| Crystal | Space group | Case | Functional | Remark | Result |
|---|---|---|---|---|---|
| first transition state in the aqueous cleavage of the Si-Si bond of Si(OH)3-SiH3 (a cluster model of silicon) by OH⁻ with N(CH3)4⁺ | - | 3 further explicit waters, etchant at 1 mol/L, its parts already together, associative path; at this point: Si-O forms | ωB97M-V/SMD//B3LYP-D4 | - | Si(central)–Si(leaving) Wiberg index 0.88; net atomic charge of the silicon centre from intrinsic atomic orbitals 1.53 e; IAO charge on the leaving Si 0.26 e; Wiberg index for the partially formed Si-O bond 0.19 |
| gaseous Ta(NtBu)(NEtMe)⁻ | - | doublet, anion of: (tert-butylimido)(ethylmethylamido)tantalum | ωB97X-D3(BJ) | - | smallest tantalum–nitrogen internuclear separation (central atom to ligand) 1.801 Å; longest Ta–N distance from the central atom to a ligand 2.060 Å; N–Ta–N valence angle 135 ° |
| hydroxylated m-ZrO₂(1̄11), bridging OH coverage 4.5 nm⁻² | - | reaction O-[C3H9Si]* + Ru(EtCp)2 → O-Ru(EtCp)* + [C3H9Si]EtCp (Ru(EtCp)2 = bis(ethylcyclopentadienyl)ruthenium) at a full inhibitor layer of (dimethylamino)trimethylsilane (bound by SiMe3(NMe2) + H* → SiC3H9* + C2H7N; 3.0 per nm²), 1.33 nm² supercell | r²SCAN+rVV10 | not checked against measurements; from a constrained structure, not a true saddle | transition-state energy relative to the separated reactants 5.84 eV; reaction barrier from the adsorbed state 6.43 eV |
| clean Ge(001)-2×1, strained by −3.0% in its plane | - | reaction SiH4(g) → SiH3* + H* (dissociative adsorption) at the two atoms of one dimer (bare Ge and bare Ge), 2.41 nm² cell | transition-state theory on HSE06-D3(BJ)//r²SCAN+rVV10 | r2SCAN+rVV10 missed its lab check on barriers | log10 of the reaction rate per free site in s⁻¹ from the gas at 1 Torr and 300 °C 0.6; log10 of the reaction rate per free site in s⁻¹ from the gas at 1 Torr and 400 °C 1.0; log10 of the reaction rate per free site in s⁻¹ from the gas at 1 Torr and 500 °C 1.3; log10 of the rate coefficient in s⁻¹ for crossing the barrier out of the adsorbed state at 300 °C 6.2; log10 of the rate coefficient in s⁻¹ for crossing the barrier out of the adsorbed state at 400 °C 7.1; log10 of the rate coefficient in s⁻¹ for crossing the barrier out of the adsorbed state at 500 °C 7.7 |
| zero-bias junction of FE ZrO₂(001) (Pca2_1) with V-terminated VN(111) on both sides | - | 8-cation-layer film, NaCl-type VN coherently strained to it, single domain, atomically abrupt interfaces, cubic fluorite as the polarization reference | r²SCAN+rVV10 | not checked against measurements; the electrode is strained by up to 5.0% | zero-field surface-normal polarization of the local structure at mid-thickness (cubic fluorite taken as P = 0) 57.8 μC/cm2; D-field in the middle of the film 58.4 μC/cm2; mid-film strain along the film normal, referenced to bulk with identical in-plane lattice constants -0.3 % |
| gas-phase dissociative electron attachment e⁻ + GeH2Et → GeH2 + C2H5⁻ | - | - | CCSD(T)//ωB97X-D3(BJ) | not checked against measurements | 0 K thermochemical threshold energy 2.23 eV |
| clean (2×1)-reconstructed Ge₀.₈₇₅Sn₀.₁₂₅(001) under −1.9% epitaxial strain, matched to Ge | - | reaction GeH4(g) → GeH3* + H* (dissociative adsorption) at the two atoms of one dimer (bare Ge and bare Ge), 2.56 nm² surface cell | RPBE//r²SCAN+rVV10 | not checked against measurements; one random arrangement of the alloy | pre-reaction adsorption energy, negative when bound 0.15 eV; energy of reaction, from isolated reactants to product -0.92 eV |
| Al₃Sc | Pm3̄m | isolated 3.03 nm thick (110) slab, 21 atomic layers, Al-terminated on both sides, T = 300 K, transport along [11̄0] | r2SCAN | not checked against measurements | width-normalised ballistic conductance for a chemical potential shift of -0.2 eV 17.2 G₀/nm; width-normalised ballistic conductance for a chemical potential shift of -0.1 eV 17.9 G₀/nm; width-normalised ballistic conductance for a chemical potential shift of +0.1 eV 17.7 G₀/nm; width-normalised ballistic conductance for a chemical potential shift of +0.2 eV 15.7 G₀/nm |
| a-Ga-Zn-O (cation ratio Ga:Zn = 1:2) | - | O atom (bonded to 1 Ga and 3 Zn; 3.85 Å from the defect) at interstitial H (charge +1; as a hydroxyl; nearest metals Zn at 2.3 Å, Zn at 2.4 Å, Ga at 2.5 Å, Zn at 2.5 Å and Zn at 2.6 Å) | r2SCAN | such values missed their lab check; a learned potential made the glass | oxygen-17 quadrupolar coupling C_Q 2.69 MHz; EFG asymmetry parameter η 0.77 |
| 4H-SiC | - | Cu substitutional on Si, at the 2b Wyckoff position with 4 C nearest neighbours, average distance 1.89 Å | HSE06 | this method missed its lab check | most positive stable charge state 1 e; lowest value of q among the stable charge states -3 e |
| monoclinic HfO₂ | - | Ta interstitial defect, total magnetization (μB): 0 for q = +5, 1 for q = +4 | HISS | the same atoms are lower as another defect; an unsure charge correction; the host also self-traps holes; such barriers missed their lab check, and real ones can be far lower | classical hole-capture energy barrier from the crossing of the configuration-coordinate curves, initial charge +4 0.78 eV; Marcus barrier for hole capture in charge state +4 0.69 eV |
| a-InGaZnO₄ at a low density of 5.24 g/cm³ | - | Zn atom (bonded to 4 O; 3.49 Å from the defect) at an O vacancy holding one H (charge +1; as H on metal; the missing O was bonded to 1 In, 1 Ga and 1 Zn; nearest metals In at 2.1 Å, Zn at 2.4 Å, Ga at 3.3 Å, In at 3.5 Å and Zn at 3.7 Å) | LAK on r²SCAN geometries | such values missed their lab check; a learned potential made the glass; includes a lasting rearrangement of the glass | nuclear quadrupole coupling constant C_Q of ⁶⁷Zn 24.2 MHz |
| O₂_i molecule in a-In-Ga-Zn-O at an In:Ga:Zn atomic ratio of 3:1:1 | - | EF = E_CBM, with respect to O₂(g), site bordering a void, geometry at charge 0: spin-triplet O₂, both O atoms without metal bonds | HISS | a learned potential made the glass; not checked against measurements, and a related check on crystals missed; without dispersion; one site in one model | ΔEf (charge 0) 0.65 eV; ΔEf (charge -1) 0.21 eV; ΔEf (charge -2) -0.09 eV |
| TiAlN₂ | I4₁/amd | O bound to the N vacancy, O adjacent to 3 Al and 3 Ti | r2SCAN | - | lowest of the three local vibrational mode energies of O (host atoms fixed) 40 meV; intermediate ħω of the three localized O modes in a rigid host lattice 55 meV; highest of the three localised-mode energies of oxygen (frozen host) 59 meV |
| MoF6 adsorbed on Si-terminated tetragonal MoSi2(112) | - | - | detailed balance with unit sticking on r²SCAN+rVV10//rev-vdW-DF2 | the same calculation in rev-vdW-DF2 missed its lab check on binding energies | log10 k_des (s⁻¹) at 200 °C -18.1; log10 k_des (s⁻¹) at 300 °C -12.4; log10 k_des (s⁻¹) at 400 °C -8.4 |
| tetragonal PbTiO₃ | - | Ru substitutional on Pb | r2SCAN | - | d_min(Ru–O), q = -1 2.06 Å; magnitude of the Ru displacement from its lattice site for defect charge -1 1.72 Å; d_min(Ru–O), q = -2 2.05 Å; magnitude of the Ru displacement from its lattice site for defect charge -2 1.61 Å |